Calculated properties

| formula | case | theory | remark | mean net atomic charge (Bader) before modification, surface W that gains 3 added F neighbours [e] | mean net atomic charge (Bader) after modification, surface W with 3 added F neighbors [e] | initial mean bond distance to back-bonded W neighbors, intact bonds, for surface W that takes up 3 added F [Å] | final mean length of surviving W–W back bonds at surface W coordinated by 3 added F [Å] |
|---|---|---|---|---|---|---|---|
| F-covered W(100) at a coverage of 15.0 F atoms/nm², starting from the clean surface | surface unit cell of 0.80 nm² | r2SCAN+rVV10 | r2SCAN+rVV10's magnetism here may be an artefact | -0.11 | 1.03 | 2.730 | 2.888 |